Crystal & Case & Theory & Remark & Formation energy (charge 0) [eV] \\
\hline
interstitial O near the interface of amorphous HfO2 on amorphous SiO2 & 2.2 Å into the amorphous SiO2 from interface 2, bonded to 1 O + 1 Si at charge 0, bonded to 1 Hf + 1 Si at charge -2, Fermi level at the VBM of amorphous HfO2, against O2 molecules & HSE06 & one site in one model; not checked against measurements & 1.05 \\